According to r2SCAN meta-GGA, CuK4P2 (R-3m) has a D(E) averaged from about 0.4 eV below to about 0.4 eV above EF of 0.412 states/eV per atom, a spin polarization P close to the Fermi level of -60.84 % and a maximum atom-resolved spin moment of 0.173 μ_B.
According to vdW-DF, TaSi3Ge4 (P-43m) has a D(E) averaged from about 0.4 eV below to about 0.4 eV above EF of 0.511 states/eV per atom, a max. Γ phonon freq. (computed cell) of 342.0 1/cm and a SiGe–TaGe mixing energy (F-43m endmembers as reference) of 125.5 meV/atom.
At the DFT (PBEsol) level, InNi2Cu (Cmcm) shows a D(E) averaged from about 0.4 eV below to about 0.4 eV above EF of 0.567 states/eV per atom and a Cu3In–Ni3In mixing energy (P63/mmc endmembers as reference) of -24.98 meV/atom.
According to HSE03, phi-AgIn2 (I4/mcm) has a D(E) averaged from about 0.4 eV below to about 0.4 eV above EF of 0.349 states/eV per atom.
According to r2SCAN+D3(BJ), a neutral Se-on-Te antisite (site 4 of 5) in InSb3SeTe5 (R3m) (40-atom cell) has a D(E) averaged from about 0.4 eV below to about 0.4 eV above EF of 0.117 states/eV per atom.
According to sX-LDA, Sn5NiY3 (P31m) has a D(E) averaged from about 0.4 eV below to about 0.4 eV above EF of 0.493 states/eV per atom.
According to HSE06 hybrid DFT, the point defect S_Se (site 1 of 3) in Sc8As3Se4 (C2/m) (12.5% S doping) has a D(E) averaged from about 0.4 eV below to about 0.4 eV above EF of 0.359 states/eV per atom.
At the HSE06 hybrid DFT level, SnIn2AgAu2 (P-4m2) shows a D(E) averaged from about 0.4 eV below to about 0.4 eV above EF of 0.313 states/eV per atom.
According to HSE06 hybrid DFT, the point defect Fe_Ir in CoIrSi (P4/nmm) (sublattice concentration 1/8) (remark: doubtful: the cells may be in different spin or electronic states, so their differences needn't come from the stated change) has a D(E) averaged from about 0.4 eV below to about 0.4 eV above EF of 0.176 states/eV per atom and a cell spin magnetic moment of 15.88 μ_B.
According to r2SCAN meta-GGA, Fe substituting for Ni in Ru3IrNiAl5 (P4mm) (1 in 4) has a D(E) averaged from about 0.4 eV below to about 0.4 eV above EF of 0.441 states/eV per atom and a spin polarization P close to the Fermi level of -2.50 %.
At the HSE06 hybrid DFT level, ZrRu (Cmcm) shows a D(E) averaged from about 0.4 eV below to about 0.4 eV above EF of 0.420 states/eV per atom.
At the WC level, HgZn2Co3Zr3 (Amm2) shows a D(E) averaged from about 0.4 eV below to about 0.4 eV above EF of 0.820 states/eV per atom, a spin polarization P close to the Fermi level of -2.01 % and a maximum atom-resolved spin moment of 0.327 μ_B.
According to r2SCAN meta-GGA, the point defect Mo_V (next to 4 Co, 6 Ga and 4 V) in Ga2Co2V3 (R-3m) (sublattice concentration 1/12) (remark: doubtful) has a D(E) averaged from about 0.4 eV below to about 0.4 eV above EF of 0.585 states/eV per atom, a spin polarization P close to the Fermi level of 22.92 %, a cell spin magnetic moment of 9.797 μ_B and a maximum atom-resolved spin moment of 1.262 μ_B.
According to r2SCAN-L, the point defect Sb_Te in HfSTe (P-3m1) (sublattice concentration 1/8) has a D(E) averaged from about 0.4 eV below to about 0.4 eV above EF of 0.270 states/eV per atom.
According to DFT-LDA, the point defect Si_Al in Al2Ni5Ge (C2/m) (sublattice concentration 1/8) (remark: doubtful: the average over energy may be far from the value at the Fermi level itself, and can even change the other way) has a D(E) averaged from about 0.4 eV below to about 0.4 eV above EF of 0.560 states/eV per atom.
At the r2SCAN+rVV10 level, Cd substituting for Ga (next to 12 Fe and 2 Ga) in Fe13Ga3 (Amm2) (1 in 6) shows a D(E) averaged from about 0.4 eV below to about 0.4 eV above EF of 0.511 states/eV per atom, a spin polarization P close to the Fermi level of -38.47 %, a cell spin magnetic moment of 68.35 μ_B and a maximum atom-resolved spin moment of 2.817 μ_B.
At the r2SCAN+SOC level, Ga2Pt3Sr (P6/mmm) shows a D(E) averaged from about 0.4 eV below to about 0.4 eV above EF of 0.284 states/eV per atom.
According to DFT (PBEsol), the point defect Mo_V in VNbCSn (P-3m1) (sublattice concentration 1/8) has a D(E) averaged from about 0.4 eV below to about 0.4 eV above EF of 0.643 states/eV per atom.
According to MS1, a neutral Sr-on-La antisite in SrLaPt2P2 (P-3m1) (24-atom cell) has a D(E) averaged from about 0.4 eV below to about 0.4 eV above EF of 0.375 states/eV per atom.
According to HSE06 hybrid DFT, Ni substituting for Co (site 2 of 2) in Hf3Zr3Co4Si6 (Amm2) (1 in 12) has a D(E) averaged from about 0.4 eV below to about 0.4 eV above EF of 0.468 states/eV per atom.
At the HSE06 hybrid DFT level, the point defect In_Pd (site 2 of 2) in D022 Pd3V (I4/mmm) (sublattice concentration 1/24) shows a D(E) averaged from about 0.4 eV below to about 0.4 eV above EF of 0.374 states/eV per atom, a spin polarization P close to the Fermi level of 3.97 % and a maximum atom-resolved spin moment of 2.189 μ_B.
According to r2SCAN meta-GGA, a neutral O interstitial in Fe3C (P6322) (24-atom cell) has a D(E) averaged from about 0.4 eV below to about 0.4 eV above EF of 0.549 states/eV per atom, a spin polarization P close to the Fermi level of -41.62 %, a cell spin magnetic moment of 43.18 μ_B and a maximum atom-resolved spin moment of 2.571 μ_B.
According to r2SCAN+D3(BJ), ZrTe3 (P21/m) has a D(E) averaged from about 0.4 eV below to about 0.4 eV above EF of 0.270 states/eV per atom.
At the HSE12s level, the neutral point defect Ag_La in AgRh4La2As3 (P-4m2) (supercell size: 30 atoms) shows a D(E) averaged from about 0.4 eV below to about 0.4 eV above EF of 0.376 states/eV per atom.
According to r2SCAN+SOC, In3Au4Ba2Sb (P-4m2) has a D(E) averaged from about 0.4 eV below to about 0.4 eV above EF of 0.495 states/eV per atom.
According to HSE06 hybrid DFT, ZnPdAgSi2 (C2) has a D(E) averaged from about 0.4 eV below to about 0.4 eV above EF of 0.224 states/eV per atom.
At the r2SCAN meta-GGA level, InMg3Zn2Nb6 (I4mm) shows a D(E) averaged from about 0.4 eV below to about 0.4 eV above EF of 0.564 states/eV per atom and a Nb3ZnIn2–Nb3ZnMg2 mixing energy (P4/mmm endmembers as reference) of -41.59 meV/atom.
At the HSE06 hybrid DFT level, Au substituting for Pd (13-fold site) in Pd8SnAs2 (P-1) (1 in 24) shows a D(E) averaged from about 0.4 eV below to about 0.4 eV above EF of 0.268 states/eV per atom.
According to DFT (PBEsol), the neutral point defect Ir_V in Ir2WV (P4/mmm) (supercell size: 32 atoms) has a D(E) averaged from about 0.4 eV below to about 0.4 eV above EF of 0.722 states/eV per atom.
At the r2SCAN meta-GGA level, the neutral point defect Ni_Cu (next to 4 Al and 8 Cu) in Al2Cu5Ni (P4/mmm) (supercell size: 32 atoms) shows a D(E) averaged from about 0.4 eV below to about 0.4 eV above EF of 0.377 states/eV per atom.
According to LAK, HfTiZr6Pd4 (I4mm) has a D(E) averaged from about 0.4 eV below to about 0.4 eV above EF of 0.672 states/eV per atom.
At the DFT (PBEsol) level, Ca substituting for Ta in L12 TaCo3 (Pm-3m) (1 in 8) shows a D(E) averaged from about 0.4 eV below to about 0.4 eV above EF of 1.243 states/eV per atom.